HSE06 on r2SCAN geometries run on BTO [P4mm], tetragonal perovskite structure, in shear on (010) along [001], other stresses relaxed (remark: in r2SCAN the structure is unstable, or nearly so, even before it's strained; on a coarse k-mesh that may miss the band edges) finished: Eg at the highest stress reached with r2SCAN = 3.79 eV
RPBE on rescaled r2SCAN geometries run on iridium [Fm3̄m], diffusion of interstitial oxygen (remark: the same calculation in r2SCAN missed its lab check on diffusivities) finished: 3D migration energy barrier Em without zero-point correction = 2.22 eV, energy barrier to diffusion in 3D with zero-point vibrational energy from r2SCAN = 2.17 eV
rev-vdW-DF2 run on HfSi(210) surface reaction CH₃C* → CH₂C* + H* (Si-terminated slab, cell edges b < c < a) (remark: this method missed its lab check) finished: energy barrier for the surface reaction from the adsorbed initial state = 0.57 eV
r²SCAN run on amorphous phase of In-Ga-Zn-O with 5:1:3 cation stoichiometry, O atom (bonded to 3 In; 3.06 Å from the defect) at interstitial H (charge -1; as H on metal; nearest metals Zn at 1.7 Å, In at 1.9 Å, In at 2.9 Å, Zn at 3.1 Å and In at 3.5 Å) (remark: such values missed their lab check; a learned potential made the glass; usually not the lowest form at this charge; includes a lasting rearrangement of the glass) finished: electric quadrupole coupling constant C_Q of the O-17 nucleus = 6.12 MHz, electric field gradient asymmetry parameter = 0.42
PBEsol on HSE06 geometries run on 4H-SiC [P63mc], interstitial H, 4H polytype, charge 0, spin 1/2, about C3v symmetry, nucleus: Si with 4 C at 1.88 to 1.89 Å, 2.48 Å from the atom with the most spin, mean of 3 alike (remark: this charge is never the stable one; the isotropic part lacks core polarization) finished: ²⁹Si isotropic hyperfine coupling constant = -15.4 MHz, axial component b of the ²⁹Si hyperfine tensor (A∥ = a + 2b) = -1.22 MHz
transition-state theory with Eckart tunneling on CCSD(T)//ωB97X-D3(BJ) run on vapor-phase conversion of RhCl(PF₃)₂ into RhH(OH)Cl(PF₃)₂ via H₂O oxidative addition (remark: the same calculation in ωB97M-V missed its lab check on rates; may be far slower at low pressure; its basis overbinds saddles with such heavy atoms, so the barrier is probably too low) finished: log10 of the bimolecular rate constant in cm³/(molecule·s) at 100 °C (high-pressure limit) = -23.3, log10 of the bimolecular rate constant in cm³/(molecule·s) at 200 °C (high-pressure limit) = -21.2, log10 of the bimolecular rate constant in cm³/(molecule·s) at 300 °C (high-pressure limit) = -19.9, log10 of the bimolecular rate constant in cm³/(molecule·s) at 400 °C (high-pressure limit) = -18.9
r2SCAN+rVV10 run on methylated amorphous SiO2 (a model of SiOCH), with 2.8 Si-CH3 and 1.4 OH per nm², reaction O-H* + Ru(EtCp)(dmpd) → O-Ru(dmpd)* + EtCpH (Ru(EtCp)(dmpd) = (2,4-dimethylpentadienyl)(ethylcyclopentadienyl)ruthenium), 1.45 nm² cell (remark: this method missed its lab check on barriers; one patch of a glass that a learned potential made; the slab may have a lower form) finished: energy barrier with respect to the adsorbed state = 1.83 eV, transition-state energy referenced to the reactants at infinite separation = 0.87 eV
rev-vdW-DF2 run on atomic carbon on Ru(0001), most favorable site, 1.7 C atoms nm⁻² (remark: this method missed its lab check on pure metals) finished: energy of adsorption per C atom from CH₄ gas, releasing 2 H₂ to the gas phase (negative for an exothermic reaction) = 1.13 eV